{"compound": "orthorhombic W2Be3Si", "space_group": "Cmcm", "method": "DFT-r2SCAN", "density ρ [g/cm^3]": 10.72, "energy above the convex hull of competing phases [meV per atom]": 34, "cohesive energy [eV atom⁻¹]": 5.62, "DOS(EF) [per eV per atom]": 0.33}
{"compound": "rhombohedral La2MgNiO6", "space_group": "R-3", "method": "r2SCAN+U", "density ρ [g/cm^3]": 6.65, "energy above the convex hull of competing phases [meV per atom]": -9}
{"compound": "orthorhombic Al3TiN4", "space_group": "Pmn2_1", "method": "DFT-r2SCAN", "density ρ [g/cm^3]": 3.50, "energy above the convex hull of competing phases [meV per atom]": 240, "cohesive energy [eV atom⁻¹]": 5.80}
{"compound": "BaYPt4", "space_group": "R-3m", "method": "DFT-r2SCAN", "density ρ [g/cm^3]": 13.91, "energy above the convex hull of competing phases [meV per atom]": 30, "cohesive energy [eV atom⁻¹]": 5.81, "DOS(EF) [per eV per atom]": 0.56}